First-principles data

HSE06 hybrid DFT gives HfMoN (space group P4/nmm) a calculated band gap of 0.00 eV.
r2SCAN+rVV10 gives Li3SiSe4 (space group P-1) a calculated band gap of 2.32 eV.
G0W0 with spin-orbit coupling predicts that CaPbS2 (space group R-3m) has a calculated band gap of 2.30 eV.
HSE06 hybrid DFT predicts that Li6MgTe4 (space group P42/nmc) has a calculated band gap of 3.33 eV.